Simulation summary

compound	symmetry	theory	bulk modulus K [GPa]
ordered Ga$_{0.8}$Al$_{0.2}$Sb	I$\bar{4}$m2	PET-OMAD-S (machine-learned potential)	48